First-principles data

- ZrNiRhPt (space group Pmmm): r²SCAN Ni spin moment magnitude (with SOC) 0.52 μ_B, Rh spin moment magnitude (with SOC) 0.20 μ_B, net spin moment μS from a spin-orbit calculation 0.62 μB per formula unit
- HfZrCo2Ir2Zn2 (space group P-4m2): r²SCAN Co spin moment magnitude (with SOC) 1.30 μ_B